DFT results

| formula | symmetry | case | functional | result |
|---|---|---|---|---|
| RhAg2Cu2Al5 | Cm | - | PBEsol | density of states within about 0.2 eV of the Fermi level 0.257 states/eV per atom |
| HfVS4 | P-6m2, No. 187 | -0.8% biaxial strain in the (0001) plane | LDA | density of states within about 0.2 eV of the Fermi level 0.405 states/eV per atom; spin polarisation near the Fermi level -46.61 %; largest spin moment on one atom 0.644 μB |
| TiNbGe2 | Cmmm, No. 65 | at 10 GPa | PBE | density of states within about 0.2 eV of the Fermi level 0.500 states/eV per atom; mean Fermi velocity 4.308 10⁵ m/s |
| CoRuAl | F-43m | on the lattice of CoCuAl | LAK | density of states within about 0.2 eV of the Fermi level 0.581 states/eV per atom; mean Fermi velocity 4.947 10⁵ m/s; spin polarisation near the Fermi level -49.91 %; largest spin moment on one atom 2.047 μB |
| InGa2SbBi2 | P3m1, No. 156 | +1.5% biaxial strain in the (0001) plane, other dimensions held | vdW-DF-cx | density of states within about 0.2 eV of the Fermi level 0.079 states/eV per atom; energy relative to the unstrained cell 4.828 meV/atom; mean in-plane stress, positive in tension 1.401 GPa |
| PbGe | F-43m, No. 216 | - | rev-vdW-DF2 | density of states within about 0.2 eV of the Fermi level 0.186 states/eV per atom; mean Fermi velocity 7.984 10⁵ m/s |
| W2AgNi | Pmmm, No. 47 | - | PBE | density of states within about 0.2 eV of the Fermi level 1.054 states/eV per atom; mean Fermi velocity 3.641 10⁵ m/s |
| NiVAs2 | Pmn21, No. 31 | - | PBEsol | density of states within about 0.2 eV of the Fermi level 0.680 states/eV per atom; spin polarisation near the Fermi level -27.04 %; largest spin moment on one atom 0.708 μB |